Simulation summary

MnRuBe₄ [F4̄3m, No. 216] / r2SCAN / mass density: 5.68 g cm⁻³ / E_hull (compound itself excluded from the hull): -67 meV atom⁻¹ / E_coh: 4.52 eV/atom / DOS at the Fermi level: 0.24 per eV per atom
Sr2NdMn2O7 [I4/mmm] / r2SCAN / mass density: 6.10 g cm⁻³ / E_hull (compound itself excluded from the hull): -1 meV atom⁻¹ / DOS at the Fermi level: 0.08 per eV per atom
Rb7Na4Ce4CuF24 [P1] / r2SCAN+U / mass density: 4.01 g cm⁻³ / E_hull (compound itself excluded from the hull): 75 meV atom⁻¹
Sr₃Pd₃Sn [Cmcm, No. 63] / r2SCAN+rVV10 / mass density: 6.42 g cm⁻³ / E_hull (compound itself excluded from the hull): 47 meV atom⁻¹ / E_coh: 3.91 eV/atom / DOS at the Fermi level: 0.51 per eV per atom
ErRhIn [P6̄2m, No. 189] / r2SCAN / mass density: 10.33 g cm⁻³ / E_hull (compound itself excluded from the hull): 8 meV atom⁻¹ / DOS at the Fermi level: 0.57 per eV per atom
Ba₄Ta₂O₉ [P6₃/m, No. 176] / r2SCAN / mass density: 6.59 g cm⁻³ / E_coh: 6.54 eV/atom
Mn3N [P6322] / r2SCAN / mass density: 6.29 g cm⁻³ / E_hull (compound itself excluded from the hull): 45 meV atom⁻¹ / E_coh: 3.95 eV/atom / DOS at the Fermi level: 0.46 per eV per atom
GeV4Te8 [F-43m] / r2SCAN / mass density: 6.13 g cm⁻³ / E_hull (compound itself excluded from the hull): 48 meV atom⁻¹ / E_coh: 3.58 eV/atom / DOS at the Fermi level: 1.08 per eV per atom